rev-vdW-DF2 run on Mo(CH₂CHCHCH₂)₃* on O-precovered Mo(110), 9.1 O nm⁻², slab cell with a surface area of 1.75 nm² finished: shortest bond from adsorbate Mo to surface Mo = 2.74 Å, minimum bond length from adsorbed-species carbon to surface molybdenum = 2.24 Å, minimum bond length from adsorbed-species hydrogen to surface molybdenum = 2.10 Å, length of the longest Mo-C bond within the adsorbed species = 2.47 Å, longest C-C bond length in the adsorbate = 1.49 Å, length of the longest Mo-H bond within the adsorbed species = 2.00 Å